Crystal  Symmetry  Case  Functional  Remark  Surface energy [J/m²]
Ag2PbBr4  C2/m, no. 12  (110) surface plane, 4.2-Å-thick slab  HSE06  doubtful: it includes the strain energy of another functional's geometry  0.2
La5Ag3  P4/mmm  (110) surface, 13.3 Å film  HSE06  doubtful: it includes the strain energy of another functional's geometry  0.7
Au4Cu4In  I4/m, no. 87  (100) surface plane, 4.0-Å-thick slab  PBEsol  -  1.4
Sc3Sb2S  P-3m1, no. 164  (11-20) surface plane, 7.8-Å-thick slab  HSE06  doubtful: it includes the strain energy of another functional's geometry  1.0
Pt4Sn  Imma, no. 74  (001) surface plane, 14.7-Å-thick slab  r²SCAN+SOC  doubtful: it includes the strain energy of another functional's geometry  1.7
Zr2TaGe2  P4/mbm, no. 127  (100) surface plane, 10.4-Å-thick slab  SevenNet-0 (machine-learned potential)  -  2.2
Sc5RuAl4  P4/mmm, no. 123  (110) surface plane, 9.3-Å-thick slab  optPBE-vdW  doubtful: it includes the strain energy of another functional's geometry  1.5
Sr2CoReO6  P21/c, no. 14  (010) surface plane, 8.3-Å-thick slab  PBEsol  not the ground state; doubtful  1.2
Ni3Cu  P4/mmm, no. 123  (110) surface plane, 8.7-Å-thick slab  HSE06  doubtful: it includes the strain energy of another functional's geometry  0.8
Ca2MgNi2  Immm  (100) surface, 6.2 Å film  OFR2  doubtful: it includes the strain energy of another functional's geometry  1.0
Au2AgInSb  P3m1  (11-20) surface, 8.6 Å film  r²SCAN+SOC  doubtful: it includes the strain energy of another functional's geometry  0.6
MgZn2WN4  I-42m, no. 121  (100) surface plane, 9.4-Å-thick slab  HSE06  -  2.3
TiWMoAl  F-43m  (110) surface, 6.6 Å film  SOGGA  doubtful: it includes the strain energy of another functional's geometry  2.6
Ag2CdSiS4  I-42m, no. 121  (100) surface plane, 11.0-Å-thick slab  SCAN+rVV10  doubtful: it includes the strain energy of another functional's geometry  0.8
W2Mo8Cr  C2/m, no. 12  (100) surface plane, 22.9-Å-thick slab  PBEsol  -  3.8
YScN2  I41/amd  (110) surface, 9.9 Å film  r²SCAN  -  2.3
Ag4Sn  I4/m, no. 87  (110) surface plane, 9.2-Å-thick slab  PET-MAD-S 1.6 (machine-learned potential)  -  1.0
Mg2YPd  Cmcm, no. 63  (001) surface plane, 4.1-Å-thick slab  PET-OMat-S (machine-learned potential)  -  0.9
Pt2Au3  R-3m  (10-11) surface, 7.3 Å film  HSE06  doubtful: it includes the strain energy of another functional's geometry  1.4
MgZrPdAg  F-43m, no. 216  (110) surface plane, 9.3-Å-thick slab  EAM (force field)  -  1.3
Fe2CoNi3  Cmmm, no. 65  (010) surface plane, 15.7-Å-thick slab  PBEsol  -  2.7
Ti2WCu  P4/mmm, no. 123  (110) surface plane, 8.9-Å-thick slab  WC  doubtful: it includes the strain energy of another functional's geometry  2.3
MgAgCl3  P21/m, no. 11  (001) surface plane, 17.7-Å-thick slab  BEEF-vdW  doubtful: it includes the strain energy of another functional's geometry  0.1
Sr3Bi2O  Cmcm, no. 63  (110) surface plane, 11.3-Å-thick slab  r²SCAN  -  0.6